Calculated properties

PBEsol gives Li2BeSiTe4 (I-4) an elastic Debye temperature of 199.6 K.
PBEsol predicts that tetragonal Au3V (P4/mmm) (remark: not the ground state; doubtful) has an elastic Debye temperature of 220.2 K.
PBEsol gives trigonal ordered Sc0.5In0.5N (P-3m1) an elastic Debye temperature of 629.2 K.
PET-MAD-S 1.6 (machine-learned potential) gives orthorhombic AlIn3P2Sb2 (Pmm2) an elastic Debye temperature of 252.5 K.
PBEsol predicts that monoclinic zinc metastannate (C2/m) has an elastic Debye temperature of 396.8 K.
LDA predicts that tetragonal ZnPbMg2Se4 (I-42m) has an elastic Debye temperature of 114.0 K.
HSE06 gives Zr2InSn (P4/mmm) an elastic Debye temperature of 241.0 K.
PBEsol gives tetragonal magnesium germanium nitride (I-42d) an elastic Debye temperature of 619.1 K.
LDA gives monoclinic HgTi2Cl4 (C2/m) an elastic Debye temperature of 208.3 K.
MACE-MPA-0 (machine-learned potential) predicts that monoclinic barium metaniobate (C2/m) has an elastic Debye temperature of 359.8 K.
HSE06 gives tetragonal SrCs2Cl4 (I4/mmm) an elastic Debye temperature of 154.9 K.
HSE06 gives tetragonal AlRh2W (P4/mmm) an elastic Debye temperature of 497.4 K.